tetragonal Ti2NbWCu2 (P4mm) by LDA → computed bandgap 0.00 eV